Computed values

[r2SCAN+SOC] Y8GeAs4S3 (space group No. 166), neutral vacancy on the yttrium sublattice (V_Y) (next to 3 As, 1 Ge and 2 S), 32-atom cell, from the pure elements (remark: doubtful: it includes the strain energy of another functional's geometry): formation enthalpy = 4.4 eV
[DFT-PBEsol] RuRh2Al3 (space group No. 123), neutral vacancy on the aluminum sublattice (V_Al) (14-fold site), 24-atom cell: average DOS within approximately ±0.4 eV of the Fermi level = 0.518 states/eV per atom